First-principles data

When a surface Ir atom (bonded to 9 Ir, and to Ru of the adsorbate; 1.2 Å below the adsorbate-free surface's top heavy atom; one of 2 alike) beside the adsorbed product of the step Ru(EtCp)2 → Ru(EtCp)* + EtCp* on Ir(111)-(2×2) with 0.25 ML of O in fcc sites (coverage 0.98 per nm²) is calculated with r²SCAN+rVV10 (remark: the product may have lower forms), the Ir-Ir bond length (min) is 2.70 angstrom, the longest Ir–Ir bond length is 2.74 angstrom and the iridium–ruthenium bond distance to the adsorbate is 2.63 angstrom.